First-principles data

rev-vdW-DF2 run on low-cristobalite SiO2(101) (single-silanol coverage: 4.9 nm⁻²), band of the Si-O stretch of OH bonded to Si (mixed with the bend of OH bonded to Si; motion of the slab's own bonds; the lower in wavenumber of 2 such; one mode per cell) at the reacting site after the step O-SiMe3* + SiH2Cl2 → O-SiH2Cl* + SiMe3Cl (earlier: SiMe3(NMe2) binds at O-H and loses NMe2 as HNMe2), cell covering 1.6 square nanometres (remark: not checked against measurements; the product may have lower forms) finished: out-of-plane IR intensity per cell = 80 km/mol